First-principles data

HSE06 run on W2Mo4C5Si (space group P3m1), Sn substituting for Si, 1 in 4 finished: substitution energy = 2.34 eV
SevenNet-0 (machine-learned potential) run on Ca2LaAl9 (space group No. 166), Sr(Ca) center, 1-in-8 replacement finished: substitution energy = 0.28 eV
HSE06 run on Sc4AsTe3 (space group No. 65), Al(As) center, 1-in-4 replacement finished: substitution energy = 2.73 eV
WC run on Mn5Si3-type Y5Si3, La(Y) center (8-fold site), 1-in-20 replacement (remark: doubtful: it includes the strain energy of another functional's geometry) finished: substitution energy = 0.67 eV
r2SCAN run on Cd3Zn4Te7 (space group P1), Sb substituting for Te (site 3 of 7), 1 in 14 finished: substitution energy = 1.65 eV
vdW-DF2 run on Y6PdNi (space group No. 26), Sc(Y) center (site 2 of 4), 1-in-24 replacement (remark: doubtful: it includes the strain energy of another functional's geometry) finished: substitution energy = 0.18 eV
HSE06 run on delafossite copper indium oxide, Mn(Cu) center, 1-in-7 replacement (remark: doubtful: it includes the strain energy of another functional's geometry) finished: substitution energy = -0.41 eV
HSE06 run on RbScSe2O6 (space group No. 186), S(O) center (4-fold site), 1-in-24 replacement finished: substitution energy = 2.57 eV
PET-MAD-S 1.6 (machine-learned potential) run on Au2CuSn (space group No. 160), Pt(Au) center (10-fold site), 1-in-16 replacement finished: substitution energy = -0.58 eV
PBEsol run on LaZnSn (space group No. 194), Ba(La) center (site 1 of 2), 1-in-12 replacement finished: substitution energy = 0.47 eV
PET-OMat-S (machine-learned potential) run on palladium silicide (space group No. 157), Au(Pd) center (4-fold site), 1-in-18 replacement finished: substitution energy = 1.16 eV
HSE06 run on CaNi6As4 (space group No. 187), Cu(Ni) center (11-fold site), 1-in-18 replacement finished: substitution energy = 0.56 eV